First-principles data

The initial uptake of bis(ethylcyclopentadienyl)ruthenium after the inhibitor butanoic acid (100 Pa; a full layer wherever it stays) on pristine Ru(0001) compared to a-SiO$_2$ with a surface OH density of 4.1 per nm² (precursor partial pressure 10 Pa) was studied in transition-state theory on rev-vdW-DF2//r2SCAN+rVV10 (no better than guessing on published processes) (remark: this method missed its lab check on sticking probabilities; first steps on ideal surfaces, not a film's selectivity; one patch of a glass that a learned potential made; the limits are for a further step that takes 1 s or no time; the slab has a lower form; this approach missed its lab check on selectivity; uptake on Ru(0001) is rough; uptake on SiO2 is rough), where its lower limit of log10 of the uptake rate on Ru(0001) over that on SiO2 (150 °C) equals -4.9 and its upper limit of log10 of the uptake rate on Ru(0001) over that on SiO2 (150 °C) equals -3.0.